Computed values

compound  space group  method  remark  result
Cu4GeMg2S8Si  Pm, No. 6  DFT-PBEsol  -  orientationally averaged effective hole mass (harmonic average) 0.616 m_e; Voigt–Reuss–Hill shear modulus 28.63 GPa; E_Hill 76.75 GPa; Poisson's ratio (Voigt–Reuss–Hill average) 0.341; v_L (polycrystal) 5.673 km/s
I6SnTlY  P312, No. 149  BLYP  doubtful  orientationally averaged effective hole mass (harmonic average) 2.369 m_e
MgRb2Se4Zn2  C2/m, No. 12  r²SCAN+D4  doubtful  orientationally averaged effective hole mass (harmonic average) 1.226 m_e
RbSnInBr5Cl  P1  DFT-PBEsol  doubtful  orientationally averaged effective hole mass (harmonic average) 4.635 m_e
Br6NO2P  C2/m, No. 12  mTASK  doubtful  orientationally averaged effective hole mass (harmonic average) 0.995 m_e
AsBa2Ca2Li4Sb3  Cm, No. 8  DFT-r2SCAN  -  orientationally averaged effective hole mass (harmonic average) 0.213 m_e; ω_max(Γ) of the simulation cell 393.4 cm^-1; Li2BaCaAs2–Li2BaCaSb2 mixing energy (P-3m1 endmembers as reference) 11.31 meV/atom
I4InLi2Tl  P2/m, No. 10  GAM  -  orientationally averaged effective hole mass (harmonic average) 0.509 m_e
SSeTe2Zn4  P-42m, No. 111  DFT-PBEsol  -  orientationally averaged effective hole mass (harmonic average) 0.208 m_e; Voigt–Reuss–Hill shear modulus 26.91 GPa; E_Hill 70.09 GPa; c11 82.72 GPa; c12 47.85 GPa